[WC] NbAlPb2O6 (No. 25), using the Pb2ScNbO6 cell parameters: calculated electronic band gap = 2.14 eV
[LAK] AlInO3 (No. 161): calculated electronic band gap = 3.21 eV
[PBE+D3(BJ)] AgH4AsO4 (No. 10): calculated electronic band gap = 0.98 eV
[HSE06@PBE] SnPb2O3 (No. 11), -3.6% strain along [100], no Poisson relaxation: calculated electronic band gap = 0.83 eV
[HSE06@PBE] Au3RbSe2 (No. 164), +3.6% biaxial strain in (0001), no Poisson relaxation: calculated electronic band gap = 2.17 eV
[r2SCAN meta-GGA] rutile-type MgF2, +3% biaxial strain in (001), no Poisson relaxation: calculated electronic band gap = 7.45 eV [measured: unstrained MgF2 (P42/mnm): band gap 12.0 eV]
[HSE06@PBE] PbZn5S2Se4 (Cm): calculated electronic band gap = 1.66 eV
[HSE06@PBE] Cd7SSe2Te4 (No. 8), biaxially strained by +1.6% in the (001) plane: calculated electronic band gap = 1.06 eV
[HSE06+D3(BJ)] Na3Cl2Br (No. 187), biaxially strained by +3% in the (0001) plane: calculated electronic band gap = 5.23 eV
[r2SCAN0] InAl2ScO6 (No. 146): calculated electronic band gap = 6.17 eV
[DFT (PBE)] GaLu3O6 (Cm): calculated electronic band gap = 2.98 eV
[DFT-LDA] Ga2InB3As6 (P3m1), on the lattice of Ga2InB3P6: calculated electronic band gap = 0.00 eV
[HSE06@PBE] SnGeSi4N8 (No. 6), -1.5% uniaxial strain parallel to [001]: calculated electronic band gap = 4.22 eV
[DFT (PBEsol)] Cu4Ni3 (No. 139), 16 GPa: calculated electronic band gap = 0.00 eV
[GW (G₀W₀@PBE)] CsCl-type NaBr (Pm-3m): calculated electronic band gap = 5.29 eV [measured: NaBr (rock-salt, Fm-3m): band gap 7.5 eV (approximate)]
[HSE06 hybrid DFT] rhombohedral AlBiO3 (No. 161): calculated electronic band gap = 4.10 eV